First-principles data

rev-vdW-DF2 run on Al(C2H5)2Br adsorbed on Al-terminated D023-ZrAl3(110) (remark: some starts fell apart, so it may be short-lived) finished: ΔZPE of adsorption = -0.01 eV, net adsorbate charge (Bader partitioning of the electron density) = -1.15 e, ΔWF on adsorption, 1.47 nm² per adsorbate = 0.02 eV, harmonic ν_max of the adsorbate = 2983 cm-1
rev-vdW-DF2 run on Ru(acac)2(CO)2 adsorbed on Ru(10-15), acac: acetylacetonate (remark: some starts fell apart, so it may be short-lived) finished: ΔZPE of adsorption = -0.09 eV, net adsorbate charge (Bader partitioning of the electron density) = -1.27 e, ΔWF on adsorption, 1.69 nm² per adsorbate = -0.58 eV
rev-vdW-DF2 run on PtF6 adsorbed on Pt(111) finished: ΔZPE of adsorption = 0.02 eV, net adsorbate charge (Bader partitioning of the electron density) = -1.15 e, ΔWF on adsorption, 1.29 nm² per adsorbate = 1.81 eV, harmonic ν_max of the adsorbate = 622 cm-1
rev-vdW-DF2 run on Ni(iPr-dad)2 adsorbed on Al-terminated NiAl(100), iPr-dad: 1,4-diisopropyl-1,4-diazabutadiene finished: ΔZPE of adsorption = -0.09 eV, net adsorbate charge (Bader partitioning of the electron density) = -2.48 e, ΔWF on adsorption, 1.49 nm² per adsorbate = -0.93 eV, harmonic ν_max of the adsorbate = 3070 cm-1
rev-vdW-DF2 run on cyclo[CH2CHCHCH2CHCHCHCH] adsorbed on Rh(100) finished: ΔZPE of adsorption = -0.04 eV, net adsorbate charge (Bader partitioning of the electron density) = -0.24 e, ΔWF on adsorption, 1.16 nm² per adsorbate = -0.98 eV, harmonic ν_max of the adsorbate = 3003 cm-1
rev-vdW-DF2 run on AlH2(iPr-amd) adsorbed on Al/Cu-terminated η2-CuAl(001) (axes b < c < a), iPr-amd: N,N'-diisopropylacetamidinate finished: ΔZPE of adsorption = 0.05 eV, net adsorbate charge (Bader partitioning of the electron density) = -0.68 e, ΔWF on adsorption, 1.48 nm² per adsorbate = -1.10 eV, harmonic ν_max of the adsorbate = 3061 cm-1
rev-vdW-DF2 run on Al(CH3CH(CH2)CH3)2(iPr-amd) adsorbed on Al-terminated Ni2Al3(10-11), iPr-amd: N,N'-diisopropylacetamidinate (remark: some starts fell apart, so it may be short-lived) finished: ΔZPE of adsorption = -0.02 eV, net adsorbate charge (Bader partitioning of the electron density) = -1.78 e, ΔWF on adsorption, 1.93 nm² per adsorbate = -0.39 eV, harmonic ν_max of the adsorbate = 3030 cm-1
rev-vdW-DF2 run on CH2CCH2 adsorbed on the Hf/N-terminated HfN(100) surface finished: ΔZPE of adsorption = 0.02 eV, net adsorbate charge (Bader partitioning of the electron density) = -1.18 e, ΔWF on adsorption, 1.03 nm² per adsorbate = 0.57 eV, harmonic ν_max of the adsorbate = 2961 cm-1
rev-vdW-DF2 run on Hf(N(CH3)2)4 adsorbed on Si-terminated HfSi(210) (axes b < c < a) finished: ΔZPE of adsorption = 0.12 eV, net adsorbate charge (Bader partitioning of the electron density) = -0.41 e, ΔWF on adsorption, 2.14 nm² per adsorbate = -0.73 eV, harmonic ν_max of the adsorbate = 3058 cm-1
rev-vdW-DF2 run on cyclo-CH2CH2CH2CH2CHCH/Ti5Si3(0001) (Si/Ti termination) (remark: the program warned about an electronic state) finished: ΔZPE of adsorption = -0.02 eV, net adsorbate charge (Bader partitioning of the electron density) = -0.91 e, ΔWF on adsorption, 1.44 nm² per adsorbate = -0.68 eV, harmonic ν_max of the adsorbate = 2988 cm-1
rev-vdW-DF2 run on HN(CH3)2 on the Al/Cu-terminated (101) facet of the θ phase of CuAl2 finished: ΔZPE of adsorption = 0.07 eV, net adsorbate charge (Bader partitioning of the electron density) = -0.09 e, ΔWF on adsorption, 1.41 nm² per adsorbate = -0.84 eV, harmonic ν_max of the adsorbate = 3219 cm-1